Within a fit to the RPA's screening (on r²SCAN's bands), AlNaTe2 in I4/mcm is found to have an inverse range of the dielectric screening of 1.13 Å⁻¹.